Q: What does rev-vdW-DF2 give for the reaction AlCl3* → AlCl2* + Cl* on Rh(100) (remark: it probably has a faster way to split)?
A: The Al-Cl distance in the transition state (breaking bond) is 2.48 Å, the magnitude of the transition state's imaginary frequency (rigid slab) is 59 cm-1, the net Bader charge on the adsorbate in the transition state is 0.16 e and the zero-point correction to the forward barrier is -0.02 eV.